formula  case  method  remark  isotropic ¹³C hyperfine coupling a [MHz]  axial ¹³C hyperfine coupling b (A∥ = a + 2b) [MHz]
diamond (C)  S_C–S_C pair, charge +1, spin 1/2, about C2h symmetry, nucleus: C with 4 C at 1.52 to 1.56 Å, 2.91 Å from the atom with the most spin, mean of 4 alike  r²SCAN on HSE06 geometries  in a test radical the isotropic part was over 25% off the all-electron value  12.6  0.51
4H-SiC  missing carbon atom next to a vanadium-on-silicon substitution, 4H polytype, charge +1, spin 1, on the hexagonal site of C and the hexagonal site of Si, about C3v symmetry, nucleus: C with 4 Si at 1.86 to 1.91 Å, 3.48 Å from the atom with the most spin, mean of 6 alike  r²SCAN on HSE06 geometries  in a test radical the isotropic part was over 25% off the all-electron value  4.59  1.54